Computed values

We ran r²SCAN+rVV10 on a surface O atom (bonded to Si, and to Hf of the adsorbate; 0.2 Å below the adsorbate-free surface's top heavy atom) beside the adsorbed product of the step O-H* + HfCp(NMe2)3 → O-Hf(C5H5)(NMe2)2* + HNMe2 on α-cristobalite SiO2(101) with 4.9 single silanols per nm² (coverage 0.61 per nm²) (remark: the product may have lower forms) and found that its bond length O-Si is 1.60 Å and its bond length O-Hf (to the adsorbate) is 1.98 Å.